With r2SCAN meta-GGA, we obtain for a Σ19(331) grain boundary in Cu with O for its roomy atom and its tight atom taken out, in a 2-fold cell an excess free volume of 0.427 Å and a specific resistance of 0.783 fΩ m².